First-principles data

We ran r2SCAN on the recoil ejection of SiF from the surface of initially clean asymmetric-dimer Si(100)-p(2×2) with HF added to a coverage of 0.8 × 10¹⁴ cm⁻² (kick along the outward normal to the group SiF as a whole, which has 3 Si-Si bonds to the surface and whose Si lies 1.49 Å below the highest atom, 1.18 nm² cell at 0 K) and found that its mean length of its Si-Si bonds to the surface (before the kick) is 2.37 Å, its Si-F bond length within the group (before the kick) is 1.62 Å and its net charge of the group from Bader analysis before the impulse is -0.02 e.